Calculations on a Ta(Hf)-N(i) pair in monoclinic hafnium dioxide in P21/c (charge +1, spin 1/2, about C1 symmetry, nucleus: Hf with 6 O at 2.03 to 2.24 Å and 1 N at 2.20 Å, 2.2 Å from the atom with the most spin) with HSE (remark: this charge is never the stable one) yield a Voronoi spin population of the atom of 0.002 electrons and a N_d↑ − N_d↓ in the atom's PAW sphere of -0.002 electrons.
With r2SCAN on HSE06 geometries, we obtain for a complex of a substitutional Sc impurity at the Si site and a substitutional vanadium impurity at the Si site in 4H-silicon carbide in P63mc (4H polytype, charge +1, spin 1/2, on the quasi-cubic site of Si and the quasi-cubic site of Si, about C1 symmetry, nucleus: C with 4 Si at 1.90 to 1.95 Å and 1 Sc at 2.94 Å, 3.17 Å from the atom with the most spin) a Voronoi spin population of the atom of 0.030 electrons.